First-principles data

Q: What does LC-ωPBE-D3(BJ)/SMD//B3LYP-D4 give for the aqueous oxidation of the Si-H bond of Si(SiH3)3-H (a cluster model of silicon) by H2O2 (6 further explicit waters, etchant at 1 mol/L, one-step oxidation) (remark: this method missed its lab check)?
A: The G(reactant complex) − G(separated reactants) at 25 °C is 31.8 kJ/mol, the free-energy barrier from the separated reactants for formation of the Si–O and H–O bonds with cleavage of the Si–H and O–O bonds at 25 °C is 167.2 kJ/mol and the ΔG$_{PC}$ relative to isolated reactants (T = 25 °C) is -371.9 kJ/mol.